* ZnAuCu2Mg2Sc2 (P-4m2), neutral V_Mg, Mg-rich limit: DFT-r2SCAN (remark: ends as Zn on Mg's site beside a vacancy of Zn) E_form 1.22 eV